DFT results

With r2SCAN, we obtain for La2Fe2SiGe3 in P1 a density ρ of 6.981 g/cm³, a mean distance to the closest neighbouring atom of 2.503 Å, an a-axis lattice constant of 6.135 Å, a unit-cell parameter b of 6.138 Å and a cell parameter along the c axis of 8.377 Å.